Simulation summary

r²SCAN+U gives ZnFe(CO₃)₂ (space group P1̄, no. 2) an elastic constant (C45) of 6.0 GPa, an elastic constant (C46) of -4.3 GPa and an elastic constant (C56) of -0.7 GPa.
r2SCAN meta-GGA gives BiFeOTe₂ (space group P1, no. 1) an electrons per atom (filled shells, O 2p) of 4.9, a band centre from the Fermi level (filled shells, O 2p) of -4.65 eV, an electrons per atom (filled shells, Te 5s) of 1.9, a band centre from the Fermi level (filled shells, Te 5s) of -11.19 eV, an electrons per atom (filled shells, Te 5p) of 4.4 and a band centre from the Fermi level (filled shells, Te 5p) of -2.70 eV.
r2SCAN meta-GGA predicts that Y₅Cu₄Zn (space group P4/mmm, no. 123) has a states at the Fermi level per eV per atom of its element (Y 4d) of 0.75, a states at the Fermi level per eV per atom of its element (Cu 3d) of 0.089 and a states at the Fermi level per eV per atom of its element (Zn 3d) of 0.015.
r2SCAN meta-GGA gives Pb₄Ti₂Ta₂O₁₃ (space group Imm2, no. 44) a formation energy of -2.54 eV per atom.
r2SCAN meta-GGA predicts that Sc₃NbRu₄ (space group I4/mmm, no. 139) has a mean Bader charge (Sc) of 1.50 e, a mean Bader charge (Nb) of 1.12 e and a mean Bader charge (Ru) of -1.41 e.
r2SCAN meta-GGA predicts that Bi₂Te₂O₇ (space group C2/m, no. 12) has an elastic constant (C44) of 12.3 GPa, an elastic constant (C55) of 49.5 GPa, an elastic constant (C66) of 9.0 GPa, an elastic constant (C15) of 18.7 GPa, an elastic constant (C25) of 0.5 GPa and an elastic constant (C35) of 18.1 GPa.
r2SCAN meta-GGA predicts that CaRh₃Ge₂ (space group P6/mmm, no. 191) has a bulk modulus of 152 GPa.
r²SCAN+rVV10 predicts that Rb4AgBr5 (space group I4) has a hole mass (along c) of 4.5 m_e.
r2SCAN meta-GGA predicts that Sc₃Ag₂Ga₃ (space group Cmcm, no. 63) has a plasma frequency of 3.10 eV, a rms Fermi velocity of 3.52 ×10⁵ m/s, a resistivity times mean free path of 19.8 ×10⁻¹⁶ Ω m², a lowest plasma frequency of 3.02 eV, a highest plasma frequency of 3.14 eV and a resistivity times mean free path along best axis of 17.9 ×10⁻¹⁶ Ω m².
r²SCAN+rVV10 predicts that SrHfBi₂ (space group R3̄m, no. 166) has an elastic constant (C11) of 92.1 GPa, an elastic constant (C12) of 26.2 GPa, an elastic constant (C13) of 39.3 GPa, an elastic constant (C33) of 83.9 GPa, an elastic constant (C44) of 45.4 GPa and an elastic constant (C14) of 19.5 GPa.
r²SCAN+rVV10 gives Ba₃Nb₂S₇ (space group I4/mmm, no. 139) (remark: metallic, and in good metals electrons carry most of the heat) a bulk over shear modulus of 2.02, a longitudinal sound speed of 5.25 km/s, a transverse sound speed of 2.87 km/s, a mean sound speed of 3.20 km/s, a Debye temperature of 327 K and a minimum lattice thermal conductivity of 0.72 W/(m K).
r2SCAN meta-GGA gives EuZr(AsO4)2 (space group C2/m) a nearest neighbours (As–O) of 1.65 Å, a nearest neighbours (Zr–O) of 2.04 Å and a nearest neighbours (Eu–O) of 2.52 Å.
r2SCAN meta-GGA gives Ca₂Pd₂Si (space group Fdd2, no. 43) a unscreened plasma energy of free electrons of 2.04 eV, a least unscreened plasma energy over polarisations of 1.25 eV, a lowest plasmon of 11.05 eV, a plasmonic quality −ε1/ε2 at 633 nm of 0.35, a sunlight absorbed by an opaque piece of 43 % and a daylight through a 10 nm film of 36 %.
r²SCAN + SOC predicts that Ba₂V₂OSe₂F₂ (space group I4/mmm, no. 139) has a magnetic anisotropy constant of 0.13 MJ/m³ and a magnetic anisotropy energy of 0.072 meV per magnetic atom.
r2SCAN meta-GGA predicts that CaRh₆In₅ (space group Cmmm, no. 65) has a plasma frequency of 3.93 eV, a rms Fermi velocity of 6.95 ×10⁵ m/s, a resistivity times mean free path of 24.2 ×10⁻¹⁶ Ω m², a lowest plasma frequency of 3.54 eV, a highest plasma frequency of 4.24 eV and a resistivity times mean free path along best axis of 20.5 ×10⁻¹⁶ Ω m².
r2SCAN meta-GGA gives Pd5TlAs (space group P4/mmm) a field gradient Vzz (Tl) of -0.58 ×10²¹ V/m², a field gradient's asymmetry (Tl) of 0.00, a field gradient Vzz (As) of -0.08 ×10²¹ V/m², a field gradient's asymmetry (As) of 0.00, a quadrupole coupling size (As) of 0.636 MHz and a highest NQR line (As) of 0.318 MHz.
r2SCAN meta-GGA predicts that BaRh₂GaSn (space group I4mm, no. 107) has an elastic constant (C11) of 122 GPa, an elastic constant (C12) of 58.6 GPa, an elastic constant (C13) of 41.2 GPa, an elastic constant (C33) of 65.1 GPa, an elastic constant (C44) of 40.8 GPa and an elastic constant (C66) of 49.2 GPa.
r2SCAN meta-GGA predicts that Hf₃Ni₂CuAl₃ (space group P6̄2m, no. 189) has a resistivity times mean free path along worst axis of 72.1 ×10⁻¹⁶ Ω m².
r²SCAN+rVV10 predicts that Sr2OBrCl (space group C2/m) has a mean Bader charge (Sr) of 1.57 e, a mean Bader charge (O) of -1.48 e, a mean Bader charge (Br) of -0.83 e and a mean Bader charge (Cl) of -0.83 e.
r²SCAN+rVV10 predicts that Ba₂ScGeS₅ (space group Cmc2₁, no. 36) has a field gradient Vzz (Sc) of 3.02 ×10²¹ V/m², a field gradient's asymmetry (Sc) of 0.95, a quadrupole coupling size (Sc) of 16.1 MHz, a highest NQR line (Sc) of 3.11 MHz, a field gradient Vzz (Ge) of -8.07 ×10²¹ V/m² and a field gradient's asymmetry (Ge) of 0.65.
r2SCAN meta-GGA predicts that Cs₂Pu₃O₈(TeO₃)₂ (space group P1̄, no. 2) has a volume of 19.3 Å³ per atom.
r2SCAN meta-GGA gives Ba₃Rh₇P₂ (space group R3̄m, no. 166) a volume of 19.3 Å³ per atom.
r2SCAN meta-GGA predicts that Ti₃NbN₄ (space group Pm3̄m, no. 221) has a plasma frequency of 8.30 eV, a rms Fermi velocity of 7.75 ×10⁵ m/s and a resistivity times mean free path of 5.65 ×10⁻¹⁶ Ω m².
r2SCAN meta-GGA predicts that Fe6GeSi (space group P4/mmm) has a theoretical band gap of 0.00 eV.
r²SCAN+U gives Ba₂FeScO₅ (space group P2₁/m, no. 11) an electrons per atom (filled shells, Ba 5p) of 5.9, a band centre from the valence band top (filled shells, Ba 5p) of -11.15 eV, an electrons per atom (filled shells, Fe 3d) of 5.8, a band centre from the valence band top (filled shells, Fe 3d) of -5.00 eV, an electrons per atom (filled shells, Sc 3d) of 1.2 and a band centre from the valence band top (filled shells, Sc 3d) of -2.49 eV.
r2SCAN meta-GGA predicts that CsTaTeO₆ (space group P312, no. 149) has an energy above hull of 106 meV/atom, a cohesive energy of 5.17 eV/atom, a density of 5.42 g/cm³ and a formation energy with spin-orbit coupling of -2.055 eV/atom.
r2SCAN meta-GGA gives BaCa₂MgNi (space group P4/mmm, no. 123) a nearest neighbours (Mg–Ni) of 2.67 Å, a nearest neighbours (Ca–Ni) of 2.76 Å and a nearest neighbours (Ba–Ca) of 3.84 Å.
r2SCAN meta-GGA gives CaMgSi₂ (space group Pnma, no. 62) an interband ε2 (0.5 eV) of 46, an interband ε2 (0.75 eV) of 32, an interband ε2 (1 eV) of 20, an interband ε2 (1.25 eV) of 14, an interband ε2 (1.5 eV) of 11 and an interband ε2 (2 eV) of 12.
r2SCAN meta-GGA predicts that Pd₅PtAs (space group P4/mmm, no. 123) has a mean Bader basin volume (Pd) of 15.6 Å³, a mean Bader basin volume (Pt) of 17.7 Å³ and a mean Bader basin volume (As) of 13.6 Å³.
r²SCAN+U+rVV10 gives Co₃TeO₈ (space group R3̄m, no. 166) an electrons per atom (filled shells, Co 3d) of 7.1, a band centre from the Fermi level (filled shells, Co 3d) of -2.88 eV, an electrons per atom (filled shells, Te 5s) of 0.8, a band centre from the Fermi level (filled shells, Te 5s) of -10.26 eV, an electrons per atom (filled shells, Te 5p) of 1.2 and a band centre from the Fermi level (filled shells, Te 5p) of -6.49 eV.
r2SCAN meta-GGA gives LiScCoSb (space group F4̄3m, no. 216) a nearest neighbours (Li–Sb) of 2.69 Å and a nearest neighbours (Sc–Co) of 2.69 Å.
r²SCAN+rVV10 gives Rb₂LiAlSb₂ (space group Ibam, no. 72) a field gradient Vzz (Sb) of -13.9 ×10²¹ V/m², a field gradient's asymmetry (Sb) of 0.10, a quadrupole coupling size (Sb) of 183 MHz and a highest NQR line (Sb) of 54.8 MHz.